gaseous MnCp(CO)(NH3) (name: ammine(carbonyl)(cyclopentadienyl)manganese) was studied in ωB97M-V//ωB97X-D3(BJ) (remark: not checked against measurements; a ground state's spin is unsure; spin-contaminated), where its adiabatic electron affinity (optimised anion fragmented but still loosely held together) equals 0.25 eV.

gaseous MoCp (name: (cyclopentadienyl)molybdenum) was studied in B2GP-PLYP-D3(BJ)//ωB97X-D3(BJ) (remark: this method's mean absolute error is over its lab check's limit), where its adiabatic EA equals 0.95 eV.

Within PBE0-D3(BJ)//ωB97X-D3(BJ), gaseous Hf(NMe2)3(OSiH3) (name: tris(dimethylamido)(siloxo)hafnium) (remark: not checked against measurements; the ion is at best metastable) is found to have an adiabatic EA of -0.54 eV and a negative-ion vertical detachment energy of 0.83 eV.

gaseous ZrF4(NCMe) (name: (acetonitrile)tetrafluorozirconium) was studied in PBE0-D3(BJ)//ωB97X-D3(BJ) (remark: not checked against measurements; the ion may have a lower form), where its AEA (anion rearranges) equals 0.78 eV.

Within B2GP-PLYP-D3(BJ)//ωB97X-D3(BJ), gaseous CuCp(NCMe) (name: (acetonitrile)(cyclopentadienyl)copper) (remark: not checked against measurements; the ion may have a lower form) is found to have an AEA (anion rearranges) of 0.05 eV.

gaseous La(CF3)2 (name: bis(trifluoromethyl)lanthanum) was studied in PBE0-D3(BJ)//ωB97X-D3(BJ) (remark: not checked against measurements; the neutral has a lower form; this method's vertical and adiabatic electronic energies are in an impossible order, so at least one is poor), where its AEA (anion rearranges) equals 3.07 eV.

Within B2GP-PLYP-D3(BJ)//ωB97X-D3(BJ), gaseous Cu(allyl) (name: (allyl)copper) (remark: not checked against measurements) is found to have an adiabatic EA of 0.58 eV and a negative-ion vertical detachment energy of 0.63 eV.

gaseous NiH2 (name: nickel dihydride) was studied in B2GP-PLYP-D3(BJ)//ωB97X-D3(BJ) (remark: not checked against measurements; a ground state's spin is unsure; this method's vertical and adiabatic electronic energies are in an impossible order, so at least one is poor), where its adiabatic EA equals 2.33 eV.

gaseous ZrO (name: zirconium monoxide) was studied in B2GP-PLYP-D3(BJ)//ωB97X-D3(BJ) (remark: this method's mean absolute error is over its lab check's limit; a ground state's spin is unsure), where its adiabatic EA equals 1.08 eV.

gaseous Hf(O)H (name: hydridooxohafnium) was studied in ωB97M-V//ωB97X-D3(BJ), where its adiabatic EA equals 1.49 eV.

gaseous TiCl2(Me-amd) (name: dichloro(N,N'-dimethylacetamidinato)titanium) was studied in ωB97M-V//ωB97X-D3(BJ) (remark: not checked against measurements), where its adiabatic EA equals 0.85 eV.

Within PBE0-D3(BJ)//ωB97X-D3(BJ), gaseous TaOF (name: fluorooxotantalum) (remark: not checked against measurements; lacks much of the ion's spin-orbit lowering) is found to have an adiabatic EA of 1.59 eV.